Crystal, Case, Functional, Remark, Adsorption energy relative to that on the clean surface (positive = destabilized) [eV]
Cl-precovered Ir(111) (7.8 Cl per nm²) with adsorbed HI, periodic surface cell of 1.03 square nanometres, RPBE//rev-vdW-DF2, "the same calculation in rev-vdW-DF2 missed its lab check on clean surfaces; the layer rearranges into a higher form than its reference, and a lower one may exist; an adsorbed state may be short-lived; the search may have missed a lower arrangement of the layer", 0.69
H2O adsorbed on a (110) molybdenum surface already carrying 2.3 ethylcyclopentadienyl ligands per square nanometer, periodic surface cell of 1.75 square nanometres, optB88-vdW//rev-vdW-DF2, the same calculation in rev-vdW-DF2 missed its lab check on clean surfaces; the clean surface's cell may differ in width, 0.36
SiCl4* on iPr-DAD-precovered Si-terminated CoSi2(111) (0.7 iPr-DAD per nm²), "1.49 nm² cell, iPr-dad: 1,4-diisopropyl-1,4-diazabutadiene", RPBE//rev-vdW-DF2, the same calculation in rev-vdW-DF2 missed its lab check on clean surfaces; the clean surface's cell may differ in width, 0.03
adsorbed CH3CH2O on the rhodium (111) surface already bearing 1.9 methylcyclopentadienyl groups per square nanometer, periodic surface cell of 1.57 square nanometres, RPBE//rev-vdW-DF2, the same calculation in rev-vdW-DF2 missed its lab check on clean surfaces; the clean surface's cell may differ in width, 0.38
Si3H8 adsorbed at 5.7 CO nm⁻² precoverage on the Ni-terminated δ-Ni2Si(100) surface (axes b<a<c), periodic surface cell of 1.05 square nanometres, optB88-vdW//rev-vdW-DF2, "the same calculation in rev-vdW-DF2 missed its lab check on clean surfaces; the layer rearranges into a higher form than its reference, and a lower one may exist; it may split as it lands; an adsorbate has partly split", 1.76
"RuO4* on CH3-precovered Ru(0001), 5.9 CH3 nm⁻²", periodic surface cell of 1.02 square nanometres, optB88-vdW//rev-vdW-DF2, the same calculation in rev-vdW-DF2 missed its lab check on clean surfaces; an adsorbed state may be short-lived; it may split as it lands; a ligand has nearly left the adsorbed molecule, 0.70
SiH2I adsorbed on Si-terminated NbSi2(10-12) precovered with 7.8 CH3O per nm², 1.53 nm² cell, RPBE//rev-vdW-DF2, "the same calculation in rev-vdW-DF2 missed its lab check on clean surfaces; the surface itself rearranges; the layer rearranges into a higher form than its reference, and a lower one may exist; an adsorbed state may be short-lived; a bond is so stretched that an adsorbate may be little more than its pieces; the clean surface was searched harder than the layer", 2.22
TaCl5 on TaSi2(10-12) with Si termination and an I precoverage of 6.5 per nm², periodic surface cell of 1.53 square nanometres, rev-vdW-DF2, this method missed its lab check on clean surfaces; the surface itself rearranges; an adsorbed state may be short-lived; the search may have missed a lower arrangement of the layer; the clean surface was searched harder than the layer; it binds differently on the clean surface, 1.29
Cu(Me-amd) adsorbed on Al-terminated θ-CuAl2(001) precovered with 6.8 CH3 per nm², "1.46 nm² cell, Me-amd: N,N'-dimethylacetamidinate", optB88-vdW//rev-vdW-DF2, "the same calculation in rev-vdW-DF2 missed its lab check on clean surfaces; the surface itself rearranges; the layer rearranges into a higher form than its reference, and a lower one may exist; an adsorbed state may be short-lived", 0.95